## wolframite-type ScTaO$_{4}$, As dopant on an O site (next to 2 Sc and 1 Ta), 1/16 substitution
HSE06 hybrid DFT results
energy of substitution: 8.30 eV

## AlB2-type ScB2 [P6/mmm], Ga substituting for B, 1 in 16
rSCAN results
remark: doubtful: it includes the strain energy of another functional's geometry
energy of substitution: 2.34 eV